DFT results

rutile germanium oxide (P4_2/mnm), substitutional Ir impurity at the Ge site (Ir_Ge), charge 0, spin 1/2, about D2h symmetry, nucleus: Ge with 6 O at 1.88 to 1.91 Å, 3.44 Å from the atom with the most spin, mean of 4 alike | hybrid DFT (HSE06) | e²qQ/h of ⁷³Ge: 15.4 MHz | asymmetry parameter of the electric-field-gradient (EFG) tensor: 0.35 | atomic spin population (Voronoi partitioning): 0.000 electrons
monoclinic ZrO2 (P21/c), Ge on Zr's site next to Nb on Zr's site, charge 0, spin 1/2, about C1 symmetry, nucleus: Ge with 3 O at 1.84 to 1.86 Å, part of the defect and with the most spin | PBEsol on HSE06 geometries (remark: this charge is never the stable one) | e²qQ/h of ⁷³Ge: 23.1 MHz | atomic spin population (Voronoi partitioning): 0.419 electrons
hexagonal lanthanum(III) oxide (P-3m1), substitutional Ge impurity at the La site (Ge_La), charge 0, spin 1/2, about C3v symmetry, nucleus: Ge with 4 O at 1.89 to 1.93 Å, part of the defect and with the most spin | DD-PBE0 on HSE06 geometries (remark: this charge is never the stable one) | e²qQ/h of ⁷³Ge: 22.3 MHz | atomic spin population (Voronoi partitioning): 0.431 electrons
C (carbon) (Fd-3m), O-Ge pair (O_C–Ge_C), charge -1, spin 1/2, about C1 symmetry, nucleus: Ge with 1 O at 1.71 Å and 4 C at 1.81 to 2.24 Å, part of the defect, 2.57 Å from the atom with the most spin | hybrid DFT (HSE06) | e²qQ/h of ⁷³Ge: -38.8 MHz | asymmetry parameter of the electric-field-gradient (EFG) tensor: 0.83 | atomic spin population (Voronoi partitioning): 0.004 electrons | atomic s spin population ρs (PAW sphere): -0.002 electrons | p contribution to the site's PAW-sphere spin magnetisation: -0.004 electrons | integrated d spin density inside the atomic PAW sphere: 0.003 electrons
wurtzite AlN (P63mc), Ge on Al's site next to Mg on Al's site, charge +1, spin 1/2, about Cs symmetry, nucleus: Ge with 4 N at 1.85 to 1.88 Å, part of the defect, 4.95 Å from the atom with the most spin | PBEsol on HSE06 geometries | e²qQ/h of ⁷³Ge: 6.68 MHz | atomic spin population (Voronoi partitioning): 0.001 electrons